Calculated properties

## Na6Mn2C2AsPO14 (space group Pm)
optB86b-vdW results
remark: doubtful: it includes the strain energy of another functional's geometry
alloy formation enthalpy from the P21/m parent compounds Na3MnCPO7 and Na3MnCAsO7: 2.104 meV/atom